alpha-quartz SiO₂, Naᵢ-Zr_Si associate, ground-state structure at each charge state q by DD-r2SCAN (remark: not checked against measurements) -> lowest principal elastic dipole moment at charge +1 and EF = Ev (positive sign: defect expands the lattice) 2.3 eV, intermediate principal component of the defect elastic dipole in charge state +1, Fermi energy at the valence-band maximum, positive for a defect that expands the host 5.5 eV, highest principal component of the elastic dipole tensor, P_max (charge state +1, Fermi level at the valence band maximum, positive for expansion of the host) 16.3 eV